According to r2SCAN on r2SCAN+rVV10 geometries, an F atom (bonded to Hf of the surface; F-surface Hf 1.97 Å) of reacted NF3 (split into NO (with O from the slab, on O) and 3 × F (on Hf)) on hydroxylated monoclinic HfO2(001), with 7.6 bridging OH per nm² (coverage 0.95 per nm²) (remark: other products may be lower) has a Bader effective charge of fluorine in the ground state of -0.74 e, a Bader charge of F with the core hole (hole charge included) of 0.02 e and a ΔN_Bader of the adsorbate (core-hole state minus ground state, overestimates charge transfer) of 0.23.